{"compound": "Mn2ZrF8·6H2O", "space_group": "C2/c", "method": "r2SCAN+U+rVV10", "area-normalized exfoliation energy [meV/Å²]": 43.9, "exfoliation energy per atom [meV/atom]": 68, "interlayer binding energy without relaxation of the isolated layer [meV/Å²]": 55.3, "monolayer ionization energy [eV]": 5.39}